When a substitutionally disordered alloy of Y2.5Er2.5Si3 [P63/mcm] is calculated with r2SCAN, the alloy formation energy relative to the end members is 2.6 meV per atom, the alloy interaction parameter is 0.017 eV per shared site, the crystallographic density D_x is 6.23 g/cc and the excess volume relative to Vegard's law is 0.0 %.
When a substitutionally disordered alloy of Al0.5Tb0.5B2 [P6/mmm] is calculated with r2SCAN (remark: The cell didn't keep the structure that is given, since its atoms moved up to 1.0 Å from their sites, so its values are those of a distorted form), the alloy formation energy relative to the end members is 52.0 meV per atom, the alloy interaction parameter is 0.624 eV per shared site, the crystallographic density D_x is 5.77 g/cc and the excess volume relative to Vegard's law is 7.2 %.
When a random alloy of Pb0.109Mg0.891S [Fm-3m] is calculated with r²SCAN+rVV10, the alloy formation energy relative to the end members is 46.6 meV per atom, the alloy interaction parameter is 0.959 eV per shared site, the crystallographic density D_x is 3.42 g/cc and the excess volume relative to Vegard's law is 1.1 %.
When a substitutionally disordered alloy of CdMgSe (25% Cd) [P63mc] is calculated with r²SCAN+rVV10, the alloy formation energy relative to the end members is 1.8 meV per atom, the alloy interaction parameter is 0.020 eV per shared site, the crystallographic density D_x is 3.91 g/cc and the excess volume relative to Vegard's law is 0.0 %.